DFT results

At the HSE06 ΔSCF on r2SCAN geometries level, an O atom (neighbours Ga at 1.84 Å (which has 4 O), Ga at 1.84 Å (4 O), Zn at 2.03 Å (4 O); 3.77 Å from the defect) at an O vacancy (charge 0; the missing O was bonded to 1 In and 2 Ga; nearest metals Ga at 1.9 Å, In at 2.2 Å, Ga at 3.0 Å, In at 3.0 Å and Zn at 3.5 Å) in glassy InGaZnO₄ (remark: not checked against measurements; a learned potential made the glass; includes a lasting rearrangement of the glass) shows a core-level O 1s binding-energy shift (relative to its element's mean in the defect-free film) of 0.25 eV.

According to HSE06 ΔSCF on r2SCAN geometries, an O atom (of a hydroxyl; neighbours Zn at 1.91 Å (which has 4 O), Zn at 2.00 Å (3 O); H at 0.979 Å; 0.98 Å from the defect) at interstitial H (charge -1; as a hydroxyl; nearest metals Zn at 2.5 Å, Zn at 2.6 Å, In at 2.6 Å, In at 2.8 Å and Ga at 2.8 Å) in amorphous mixed oxide of indium, gallium and zinc in the atomic proportions 2:1:1 (remark: a learned potential made the glass; metals trap two of the electrons, and in HSE06 such forms are almost never as stable as charge +1; includes a lasting rearrangement of the glass; without the cell's charged background, about 0.2 eV higher per unit of positive charge) has a core-level O 1s binding-energy shift (relative to its element's mean in the defect-free film) of 0.07 eV.

At the r2SCAN ΔSCF on HSE06 geometries level, an O atom (bonded to 3 Al at 1.80 to 1.86 Å; 4.1 Å from the defect's centre; 2.8 Å into the amorphous Al2O3 from the interface) at interstitial H (charge -1; 0.1 Å into the amorphous HfO2 from the interface) in a stack of a-HfO₂-coated a-Al₂O₃ (remark: atoms' shifts narrowly missed their lab check; one small model of the interface; includes a wider rearrangement of the stack) shows a core-level O 1s binding-energy shift (relative to the same atom without the defect) of -0.11 eV.

According to HSE06 ΔSCF, an O atom (bonded to 2 Si at 1.62 to 1.64 Å with an angle of 120°; 1.6 Å from the defect's centre; 4.4 Å into the amorphous SiO2 from the interface) at a Si dangling bond (backed by three O) (charge 0; spin moment 1 μB; 4.8 Å into the amorphous SiO2 from the interface) in a stack of SiO₂-covered Si(111) (remark: atoms' shifts narrowly missed their lab check; one small model of the interface; the mean of any spin-split line) has a core-level O 1s binding-energy shift (relative to the mean line inside the amorphous SiO2 without the defect) of -0.49 eV.

According to PBEsol ΔSCF on HSE06 geometries, an O atom (bonded to 1 H at 0.97 Å, 1 Zn at 1.98 Å and 1 Hf at 2.24 Å; bonded to the added H; 1.2 Å into the amorphous InGaZn4O7 from the interface) at an O vacancy with added NH (charge +4; 0.4 Å into the amorphous InGaZn4O7 from the interface) in a stack of a-HfO₂-coated a-InGaZn₄O₇ (remark: atoms' shifts narrowly missed their lab check; one small model of the interface; includes a wider rearrangement of the stack; atoms move off their sites; the passivant doesn't stay bonded at the defect) has a core-level O 1s binding-energy shift (relative to the same atom without the defect) of 2.02 eV, an initial-state part of the O 1s shift (relative to the same atom without the defect) of 1.32 eV and a final-state (screening) part of the O 1s shift (relative to the same atom without the defect) of 0.70 eV.

According to r2SCAN ΔSCF, an O atom (of a hydroxyl; neighbours Ga at 1.95 Å (which has 5 O), In at 2.37 Å (4 O), In at 2.39 Å (6 O); H at 0.983 Å; 0.98 Å from the defect) at interstitial H (charge -1; as a hydroxyl; nearest metals Ga at 2.5 Å, In at 2.7 Å, Ga at 2.8 Å, In at 3.1 Å and Ga at 3.3 Å) in a-InGaO (In:Ga = 1:1) (remark: a learned potential made the glass; it may ionize in a larger cell; metals trap two of the electrons, and in HSE06 such forms are almost never as stable as charge +1; includes a lasting rearrangement of the glass; without the cell's charged background, about 0.2 eV higher per unit of positive charge) has a core-level O 1s binding-energy shift (relative to its element's mean in the defect-free film) of 0.52 eV.

According to r2SCAN ΔSCF, a platinum substitutional on aluminum in α-aluminum(III) oxide (charge +1, atom: O with 3 Al at 1.89 to 2.06 Å and 1 Pt at 2.00 Å, 2.0 Å from the defect) (remark: such values missed their lab check) has a core-level O 1s binding-energy shift (relative to the perfect crystal) of 0.94 eV, an initial-state part of the O 1s shift (relative to the perfect crystal) of 1.62 eV and a final-state (screening) part of the O 1s shift (relative to the perfect crystal) of -0.68 eV.

According to LAK ΔSCF on r2SCAN geometries, an O atom (neighbours In at 2.12 Å (which has 5 O), In at 2.15 Å (6 O), In at 2.31 Å (5 O), In at 2.33 Å (5 O); 2.76 Å from the defect) at an O vacancy holding one H (charge +1; as H on metal; the missing O was bonded to 3 In and 1 Ga; nearest metals In at 2.0 Å, In at 2.2 Å, In at 2.3 Å, Ga at 2.9 Å and In at 3.7 Å) in a-InGaO (In:Ga = 3:1) (remark: not checked against measurements; a learned potential made the glass; without the cell's charged background, about 0.2 eV higher per unit of positive charge) has a core-level O 1s binding-energy shift (relative to its element's mean in the defect-free film) of -0.12 eV.

According to PBEsol ΔSCF on r2SCAN+rVV10 geometries, an O atom (in a molecule with no bond to the surface; bonded to C; accepting 2 H bonds from O) of intact adsorbed HCOOH on silanol-terminated SiO₂ (α-cristobalite, (101) face) with 4.9 single ≡Si–OH sites per nm² (adsorbed at an areal density of 0.61/nm²) (remark: not checked against measurements) has a core-level O 1s binding-energy shift (relative to O bonded to C in gaseous HCOOH) of -0.19 eV.

According to RPBE ΔSCF on r2SCAN+rVV10 geometries, an O atom (bonded to C, and to Si of the surface) of intact adsorbed acetone on bare (010) surface of NiSi (space group Pnma, b < a and b < c) (adsorbed at an areal density of 0.89/nm²) (remark: not checked against measurements; the thin slab distorts; the surface is metastable, as it has a lower form) has a core-level O 1s binding-energy shift (relative to O bonded to C in gaseous acetone, after adding the adsorbate-free surface's work function) of -2.29 eV.

According to r2SCAN ΔSCF on r2SCAN+rVV10 geometries, an O atom (bonded to H and C, and to Hf of the surface) of intact adsorbed hexafluoroacetylacetone (enol) on bare monoclinic HfO2(-111) (coverage 0.76 per nm²) (remark: not checked against measurements; at best metastable, as a reacted form is lower) has a core-level O 1s binding-energy shift (relative to O bonded to H and C in gaseous Hhfac) of -1.29 eV, an initial-state part of the O 1s shift (relative to O bonded to H and C in gaseous Hhfac) of -0.06 eV and a final-state (screening) part of the O 1s shift (relative to O bonded to H and C in gaseous Hhfac) of -1.23 eV.

At the PBEsol ΔSCF on r2SCAN geometries level, an O atom (bonded to 3 Hf at 2.08 to 2.27 Å; 2.3 Å from the defect's centre; 4.7 Å into the monoclinic HfO2(010) from the electrode's outer plane) at an O vacancy (4.3 Å into the monoclinic HfO2(010) from the electrode's outer plane) in a stack of monoclinic HfO2(010) between TiN(001) electrodes with 3.7 more O per nm² (remark: atoms' shifts narrowly missed their lab check; one small model of the interface; includes a wider rearrangement of the stack) shows a core-level O 1s binding-energy shift (relative to the same atom without the defect) of -0.04 eV, an initial-state part of the O 1s shift (relative to the same atom without the defect) of 0.12 eV and a final-state (screening) part of the O 1s shift (relative to the same atom without the defect) of -0.16 eV.